Calculated properties

At the LAK level, ThIrCd (P-62m) shows a DOS within ~0.2 eV of EF of 0.712 states/eV per atom.